Boltzmann equation in r2SCAN predicts that Cu2FeSnSe4 (I-42m) has a mode-averaged phonon linewidth normalized by frequency at 300 K with the r2SCAN meta-GGA of 2.2 %.
Boltzmann equation in r2SCAN gives BaAg2SiSe4 (I222, no. 23) (temperature: 300) a mode-averaged phonon linewidth normalized by frequency at 300 K with the r2SCAN meta-GGA of 11.7 %.
Boltzmann equation in r2SCAN predicts that GdInO3 (gadolinium indate) (Pnma, no. 62) (temperature: 300) has a mode-averaged phonon linewidth normalized by frequency at 300 K with the r2SCAN meta-GGA of 7.3 % and a wave-like tunneling fraction of the lattice thermal conductivity at 300 K calculated with r2SCAN of 33.48 %.
Boltzmann equation in r2SCAN gives SnVO4 (I41md, no. 109) (temperature: 300) a mode-averaged phonon linewidth normalized by frequency at 300 K with the r2SCAN meta-GGA of 7.8 % and a relative coherence contribution to the lattice thermal conductivity at 300 K (BTE, r2SCAN) of 31.13 %.